Computed values

monoclinic Ta3Ru3P2 (Pm, #6) by DFT (PBEsol) → density of states within about 0.2 eV of the Fermi level 0.409 states/eV per atom
tetragonal ordered Zr0.5Ti0.5N (P4/mmm, #123), ε_biax = -0.8% in the (001) plane by LAK → density of states within about 0.2 eV of the Fermi level 0.420 states/eV per atom, mean Fermi velocity 7.264 10⁵ m/s, energy relative to the unstrained cell 3.080 meV/atom, mean in-plane stress, positive in tension -5.321 GPa
Fe3GaN (Pm-3m) by r2SCAN meta-GGA → density of states within about 0.2 eV of the Fermi level 0.566 states/eV per atom, spin polarisation near the Fermi level -58.26 %, largest spin moment on one atom 2.103 μB
rhombohedral ZrMoN2 (R-3m, #166) by r2SCAN meta-GGA → density of states within about 0.2 eV of the Fermi level 0.511 states/eV per atom
tetragonal LaIrSi3 (I4mm, #107) by r²SCAN+SOC → density of states within about 0.2 eV of the Fermi level 0.290 states/eV per atom
B2 CoAl (Pm-3m, #221), in the CoFe lattice by PW91 → density of states within about 0.2 eV of the Fermi level 0.435 states/eV per atom, mean Fermi velocity 3.106 10⁵ m/s, largest spin moment on one atom 0.000 μB
MnP-type NiSi (Pnma), -1.6% biaxial strain in the (010) plane by DFT-LDA → density of states within about 0.2 eV of the Fermi level 0.234 states/eV per atom, mean in-plane stress, positive in tension -3.202 GPa
orthorhombic ordered WGe0.5Si1.5 (Amm2, #38), ε_biax = +0.8% in the (001) plane by PW91 → density of states within about 0.2 eV of the Fermi level 0.118 states/eV per atom
rhombohedral ordered Ta0.5Nb0.5C (R-3m, #166) by PBEsol+SOC → density of states within about 0.2 eV of the Fermi level 0.354 states/eV per atom, mean Fermi velocity 7.208 10⁵ m/s
rhombohedral Ga2Se2Te (R-3m, #166) by DFT-LDA → density of states within about 0.2 eV of the Fermi level 0.304 states/eV per atom, shear modulus (Hill average) 19.97 GPa, Young's modulus (Hill average) 52.83 GPa, elastic constant C11 116.5 GPa, elastic constant C12 46.93 GPa, elastic constant C13 35.85 GPa
CuAu-type NbIr by DFT (PBE) → density of states within about 0.2 eV of the Fermi level 0.830 states/eV per atom, mean Fermi velocity 6.082 10⁵ m/s
tetragonal RbScRu2O6 (I-42m, #121) by DFT (PBEsol) → density of states within about 0.2 eV of the Fermi level 0.593 states/eV per atom
tetragonal Zr4CBi4 (I4/mmm, #139) by DFT (PBEsol) → density of states within about 0.2 eV of the Fermi level 0.989 states/eV per atom, elastic constant C11 71.88 GPa, elastic constant C12 43.38 GPa, elastic constant C13 56.92 GPa, elastic constant C33 117.6 GPa, elastic constant C44 -12.15 GPa
rhombohedral CrNbCSi (R3m, #160), ε_biax = -0.8% in the (0001) plane by r2SCAN meta-GGA → density of states within about 0.2 eV of the Fermi level 0.414 states/eV per atom, mean Fermi velocity 4.640 10⁵ m/s, spin polarisation near the Fermi level -12.99 %, largest spin moment on one atom 2.056 μB
tetragonal ZnGeSi2N4 (I-4, #82), uniaxial strain ε = -2% along [001] by optB88-vdW (remark: doubtful) → density of states within about 0.2 eV of the Fermi level 0.056 states/eV per atom
cubic NbP (F-43m, #216) by DFT-LDA → density of states within about 0.2 eV of the Fermi level 1.027 states/eV per atom, mean Fermi velocity 2.933 10⁵ m/s
Ga3AlN2As2 (P3m1) by TPSS → density of states within about 0.2 eV of the Fermi level 0.123 states/eV per atom
rhombohedral Ru2CoNiAl4 (R-3m, #166) by DFT (PBE) → density of states within about 0.2 eV of the Fermi level 0.207 states/eV per atom
TiTa2NbC4 (Cm), +3% biaxial strain in the (010) plane by DFT (PBE) → density of states within about 0.2 eV of the Fermi level 0.330 states/eV per atom, energy relative to the unstrained cell 37.81 meV/atom, mean in-plane stress, positive in tension 17.40 GPa
Heusler TbAu2In by r²SCAN+rVV10 → density of states within about 0.2 eV of the Fermi level 0.536 states/eV per atom, mean Fermi velocity 6.618 10⁵ m/s, spin polarisation near the Fermi level -36.48 %, largest spin moment on one atom 5.863 μB
tetragonal Hf2MoNb2N5 (I4mm, #107), in the Hf2ZrNb2N5 lattice by WC → density of states within about 0.2 eV of the Fermi level 0.431 states/eV per atom
YCBr, sheet by DFT (PBE) → density of states within about 0.2 eV of the Fermi level 0.282 states/eV per atom
rock-salt TiC (Fm-3m), at 2.5 GPa by DFT (PBEsol) → density of states within about 0.2 eV of the Fermi level 0.149 states/eV per atom, mean Fermi velocity 5.634 10⁵ m/s
tetragonal La2NiLiSb4 (P-4m2, #115), ε_biax = +2% in the (100) plane by revPBE → density of states within about 0.2 eV of the Fermi level 0.450 states/eV per atom